First-principles data

We ran r2SCAN on an O atom (bonded to 2 In and 1 Ga; 3.94 Å from the defect) at an O vacancy (charge 0; the missing O was bonded to 1 In and 3 Zn; nearest metals Zn at 1.8 Å, In at 1.9 Å, Zn at 2.3 Å and Zn at 2.7 Å) in reduced-density amorphous InGaZnO$_4$ (ρ = 5.24 g cm⁻³) (remark: such values missed their lab check; a learned potential made the glass) and found that its ¹⁷O quadrupole coupling C_Q (eQV_zz/h) is 3.11 MHz and its EFG tensor asymmetry is 0.40.